DFT results

crystal	case	functional	first reactant's reacting Ir–O bond length [Å]	Ir–O Mayer bond order in the first reactant (reacting bond)	atomic charge of Ir in the first reactant from Hirshfeld population analysis [e]	separation between the H and N atoms of the second reactant's reacting bond [Å]	MBO(H–N) for the reacting bond in the second reactant
gas-phase protolysis Ir(acac)(cod) + (CH3)3CNH2 → Ir((CH3)3CNH)(cod) + Hacac	Hacac: acetylacetone (enol), acac: acetylacetonate, cod: 1,5-cyclooctadiene	ωB97X-D3(BJ)	2.06	0.87	0.20	1.02	0.99